First-principles data

Calculations on an In atom (bonded to 6 O; 3.71 Å from the defect) at an O vacancy (charge +2; the missing O was bonded to 4 In; nearest metals In at 2.2 Å, In at 2.6 Å, In at 2.7 Å, In at 2.8 Å and In at 3.6 Å) in amorphous In2O3 with HSE06 on r²SCAN geometries (remark: such values missed their lab check, which had only other elements; a learned potential made the glass; includes a lasting rearrangement of the glass) yield a quadrupole coupling C_Q of ¹¹⁵In of 289 MHz.
With LAK on r²SCAN geometries, we obtain for an In atom (bonded to 6 O; 3.92 Å from the defect) at an O vacancy holding one H (charge +1; as H on metal; the missing O was bonded to 3 In and 1 Ga; nearest metals In at 2.3 Å, In at 2.4 Å, Ga at 2.4 Å, In at 2.5 Å and Ga at 2.8 Å) in a-In–Ga–Zn–O with cation ratio In:Ga:Zn = 2:3:1 (remark: such values missed their lab check, which had only other elements; a learned potential made the glass) a quadrupole coupling C_Q of ¹¹⁵In of -238 MHz.
Calculations on an In atom (bonded to 5 O; 2.98 Å from the defect) at interstitial H (charge +1; as a hydroxyl; nearest metals Zn at 2.5 Å, In at 2.6 Å, Zn at 2.6 Å, Zn at 2.6 Å and In at 3.0 Å) in amorphous In-Zn oxide (In:Zn = 1:2) with LAK on r²SCAN geometries (remark: such values missed their lab check, which had only other elements; a learned potential made the glass; includes a lasting rearrangement of the glass) yield a quadrupole coupling C_Q of ¹¹⁵In of 158 MHz.
With LAK on r²SCAN geometries, we obtain for an In atom (bonded to 5 O; 3.79 Å from the defect) at interstitial H (charge -1; as H on metal; nearest metals Ga at 1.6 Å, In at 2.1 Å, Ga at 3.0 Å, Ga at 3.1 Å and Ga at 3.4 Å) in amorphous In-Ga oxide (In:Ga = 2:1) (remark: such values missed their lab check, which had only other elements; a learned potential made the glass; usually not the lowest form at this charge; the sign means little, as η is near 1) a quadrupole coupling C_Q of ¹¹⁵In of -323 MHz.
With LAK on r²SCAN geometries, we obtain for an In atom (bonded to 6 O at 2.10 to 2.28 Å) in amorphous oxide of In and Zn in the atomic ratio 2:1 (defect-free, melt-quenched sample 5) (remark: such values missed their lab check, which had only other elements; a learned potential made the glass) a quadrupole coupling C_Q of ¹¹⁵In of 155 MHz.
Calculations on an In atom (bonded to 5 O; to 6 O without the defect; 2.32 Å from the defect) at an O vacancy (charge 0; the missing O was bonded to 4 In; nearest metals In at 1.9 Å, In at 2.3 Å, In at 2.5 Å, In at 2.7 Å and Zn at 3.1 Å) in amorphous oxide of In and Zn in the atomic ratio 5:1 with LAK on r²SCAN geometries (remark: such values missed their lab check, which had only other elements; a learned potential made the glass; it may ionize in a larger cell) yield a quadrupole coupling C_Q of ¹¹⁵In of 207 MHz.
Calculations on an In atom (bonded to 6 O; 3.40 Å from the defect) (the lower in coupling of 2 such) at an O vacancy holding one H (charge +1; as H on metal; the missing O was bonded to 2 In and 1 Ga; nearest metals In at 1.9 Å, In at 2.1 Å, Ga at 2.7 Å, Ga at 3.1 Å and Ga at 3.4 Å) in a-In–Ga–Zn–O with cation ratio In:Ga:Zn = 3:2:1 with HSE06 on r²SCAN geometries (remark: such values missed their lab check, which had only other elements; a learned potential made the glass) yield a quadrupole coupling C_Q of ¹¹⁵In of -295 MHz.
Calculations on an In atom (bonded to 5 O; 3.85 Å from the defect) at an O vacancy (charge 0; the missing O was bonded to 2 In and 2 Zn; nearest metals In at 1.4 Å, Zn at 1.7 Å, In at 2.6 Å, Zn at 2.7 Å and Zn at 3.0 Å) in amorphous oxide of In and Zn in the atomic ratio 1:1 with LAK on r²SCAN geometries (remark: such values missed their lab check, which had only other elements; a learned potential made the glass; it may ionize in a larger cell) yield a quadrupole coupling C_Q of ¹¹⁵In of 320 MHz.